Simulation summary

When AuK2BrCl3 [Amm2] is calculated with MACE-MPA-0 (machine-learned potential), the G_VRH is 6.20 GPa, the polycrystalline Young's modulus (Hill) is 15.95 GPa, the Γ-point frequency of the computational cell's topmost phonon branch is 250.3 1/cm, the mixing energy relative to K2AuBr4 and K2AuCl4 in the P4/mmm structure is 1.368 meV per atom, the ν_VRH is 0.286 and the polycrystalline longitudinal sound velocity is 2.496 km/s. We ran r2SCAN on ordered Zr0.5Ti0.5V5 [C2/m] and found that its a is 8.863 Å, its unit-cell parameter b is 6.109 Å, its c is 6.741 Å, its crystallographic density Dx is 6.252 g/cm3, its average nearest-neighbor distance ⟨dNN⟩ is 2.516 Å and its β angle of the conventional unit cell is 109.3 deg. When Be2HgZnTe4 [Cm] is calculated with HSE06, the crystallographic density Dx is 6.102 g/cm3, the average nearest-neighbor distance ⟨dNN⟩ is 2.518 Å, the a is 14.16 Å, the unit-cell parameter b is 4.224 Å, the c is 7.335 Å and the β angle of the conventional unit cell is 99.83 deg. We ran N12 on Rh4Y3La [Cm] and found that its calculated band gap Eg is 0.00 eV.